Crystal & Space group & System & Method & Result \\
\hline
W$_{2}$BiTlO$_{8}$ & C2/c, no. 15 & niobium substitutional on tungsten & r2SCAN & RT width of the acceptor PL band 0.78 eV; defect electron-phonon coupling strength (Huang-Rhys S) 16.8 \\
LuInS3 & R-3 & P on S's site & r2SCAN & RT width of the acceptor PL band 0.39 eV; defect electron-phonon coupling strength (Huang-Rhys S) 19.6 \\
Nb$_{4}$TlRb$_{3}$N$_{8}$ & P2$_{1}$2$_{1}$2$_{1}$, no. 19 & zirconium substitutional on niobium & r2SCAN & RT width of the acceptor PL band 0.43 eV \\
Sn$_{2}$Rb$_{2}$O$_{3}$ & R$\bar{3}$m, no. 166 & nitrogen substitutional on oxygen & r2SCAN & RT width of the acceptor PL band 0.36 eV; defect electron-phonon coupling strength (Huang-Rhys S) 6.3 \\